{"formula": "W3PN2", "sg": "R32", "xc": "DFT (r2SCAN)", "heat of formation [eV per atom]": 0.00}
{"formula": "VH4O2Cl2", "sg": "C2/m", "xc": "DFT (r2SCAN)", "remark": "not the ground state", "heat of formation [eV per atom]": -1.29}
{"formula": "LaNiGe", "sg": "P-6m2", "xc": "optPBE-vdW", "heat of formation [eV per atom]": -0.74}
{"formula": "LaBiFeAlO6", "sg": "R3", "xc": "hybrid DFT (HSE06)", "remark": "not the ground state", "heat of formation [eV per atom]": -2.39}
{"formula": "Ta2WV2C5", "sg": "P3m1", "xc": "rSCAN", "remark": "doubtful: it includes the strain energy of another functional's geometry", "heat of formation [eV per atom]": -0.22}
{"formula": "Hf2Zr2O", "sg": "P-3m1", "xc": "r2SCAN+rVV10", "heat of formation [eV per atom]": -1.08}
{"formula": "Ga3Al2AsP4", "sg": "Imm2", "xc": "DFT (LDA)", "remark": "doubtful: it includes the strain energy of another functional's geometry", "heat of formation [eV per atom]": -0.46}
{"formula": "Na2CdSnBr6", "sg": "R3", "xc": "AM05", "heat of formation [eV per atom]": -1.24}
{"formula": "Bi2OS2", "sg": "Ibam", "xc": "DFT (PBEsol)", "heat of formation [eV per atom]": -0.66}
{"formula": "HfNi6Al", "sg": "P4/mmm", "xc": "DFT (r2SCAN)", "heat of formation [eV per atom]": -0.45}
{"formula": "AgAl2S3I", "sg": "Cm", "xc": "r2SCAN+SOC", "heat of formation [eV per atom]": -0.99}
{"formula": "IrCu5", "sg": "R32", "xc": "optB88-vdW", "remark": "doubtful: it includes the strain energy of another functional's geometry", "heat of formation [eV per atom]": 0.08}